First-principles data

HfO2 in Pca21, Sc on Hf's site next to interstitial H, charge -1, spin 1/2, about C1 symmetry, nucleus: Sc with 7 O at 2.11 to 2.31 Å and 1 H at 2.39 Å, part of the defect, 2.39 Å from the atom with the most spin by DD-PBE0 on HSE06 geometries (remark: this charge is never the stable one; the electron may be partly the host's own) => net unpaired spin inside the atomic Voronoi polyhedron 0.004 electrons
4H-SiC in P63mc, Be on Si's site next to Sc on Si's site, 4H polytype, charge 0, spin 1/2, on the quasi-cubic site of Si and the quasi-cubic site of Si, about C1 symmetry, nucleus: Sc with 5 C at 2.12 to 2.91 Å, part of the defect, 3.79 Å from the atom with the most spin by HSE06 hybrid DFT => net unpaired spin inside the atomic Voronoi polyhedron 0.031 electrons, Ns↑ − Ns↓ in the atom's PAW sphere 0.001 electrons, integrated p spin density inside the atomic PAW sphere 0.010 electrons, d-orbital spin population in the atom's PAW sphere 0.014 electrons